In(101)/V3B2(110) interface, coincidence cell 2 / r²SCAN+rVV10 / interfacial work of separation 3.01 J/m^2 / shortest distance across the interface 2.72 Å / work function difference (film minus the substrate) -0.969 eV
NaBr(100)/PbS(100) interface / r²SCAN+rVV10 / interfacial work of separation 0.499 J/m^2 / shortest distance across the interface 2.95 Å / dipole-induced potential shift at the interface -0.220 eV
NdS(100) deposited on Li3TaO4(010) / r²SCAN+rVV10 with HSE06 band edges (remark: this method failed a lab check: a barrier's change between two metals on one substrate; 4f levels left out) / n-SBH 0.860 eV / p-SBH 5.30 eV
Ni(100)/Pd4S(001) interface / r²SCAN+rVV10 / interfacial work of separation 4.01 J/m^2 / shortest distance across the interface 2.46 Å / work function difference (film minus the substrate) 0.178 eV
Fm-3m Pt(100) on P42/m PdS(001) / r²SCAN+rVV10 with HSE06 band edges (remark: this method failed a lab check: a barrier's change between two metals on one substrate) / n-SBH -0.0813 eV / p-SBH 0.963 eV
cubic ZnS(110)/Tm2O3(110) / r²SCAN+rVV10 with HSE06 band edges (remark: 4f levels left out) / valence band lineup (film measured from the substrate) 1.82 eV / conduction band lineup (film measured from the substrate) -0.424 eV
HfSe2(0001)/CaF2(111) / r²SCAN+rVV10 with HSE06 band edges / valence band lineup (film measured from the substrate) 3.31 eV / conduction band lineup (film measured from the substrate) -5.18 eV
Au(110)/Te2SO7(010) interface, coincidence cell 2 / r²SCAN+rVV10 / shortest distance across the interface 2.56 Å / dipole-induced potential shift at the interface 0.275 eV
I4/mmm In(001) on Pnma HfSi(210) / r²SCAN+rVV10 / interfacial work of separation 1.47 J/m^2 / shortest distance across the interface 2.71 Å / work function difference (film minus the substrate) -0.113 eV
monolayer WSe2 stacked on monolayer BiITe / r²SCAN+rVV10 with HSE06 band edges (remark: this method failed a lab check: barrier for holes) / valence band lineup (bottom layer measured from the top layer) -0.529 eV
NiF2(110)/In2Si2O7(010) / r²SCAN+rVV10 with HSE06 band edges / valence band lineup (film measured from the substrate) -0.183 eV / conduction band lineup (film measured from the substrate) 1.03 eV
FeB2(2 1 0) slab in Pnma, orthorhombic, non-spin-polarized / r2SCAN / surface energy per unit area 2.77 J/m^2
Sb2Te(0001)/Sr3BiN(100) interface, coincidence cell 2 / r²SCAN+rVV10 / shortest distance across the interface 2.05 Å / dipole-induced potential shift at the interface 2.25 eV
Ag(001) on top of Pb-terminated tetragonal perovskite-type PbTiO3(100) / r²SCAN+rVV10 with HSE06 band edges / n-SBH 1.35 eV
Ge4As2Te7(0001)/PbS(100), coincidence cell 2 / r²SCAN+rVV10 with HSE06 band edges / valence band lineup (film measured from the substrate) -0.0395 eV
β-Al0.75In0.5Ga0.75O3/β-In0.25Ga1.75O3 on β-Al0.5Ga1.5O3(010) / a dielectric-dependent hybrid + SOC (remark: this method failed a lab check: barrier for holes) / valence band lineup (first layer measured from the second layer) 0.106 eV